First-principles data

Formula & Symmetry & Theory & Result \\
\hline
Zr$_{3}$N & R$\bar{3}$c & r2SCAN meta-GGA & second-highest principal plasma energy divided by the highest 0.75; planar-surface α$_{s}$ 46 %; visible light transmittance of a film 200 nm thick 0.00 %; Q$_{LSP}$ (−ε′/ε″) at 555 nm 0.00; reflectivity R(λ = 555 nm) 53 %; reflectivity difference ΔR between polarisations at λ = 555 nm 1 points \\
CuScS$_{2}$ & P3m1 & r2SCAN meta-GGA & mass per unit volume 3.96 g cm⁻³; formation energy with respect to competing phases -30 meV per atom; cohesive energy (E$_{coh}$) 4.95 eV per atom \\